Simulation summary

MGGAC predicts that chalcopyrite silver indium disulfide (+0.75% biaxial strain parallel to (001)) has a theoretical minimum direct band gap of 1.292 eV. When unstrained AgInS2 (tetragonal chalcopyrite, I-42d) is measured, the band gap is 1.87 eV.
SCAN predicts that tetragonal Ba₅Bi₂OSe (space group #123) has a theoretical minimum direct band gap of 0.720 eV.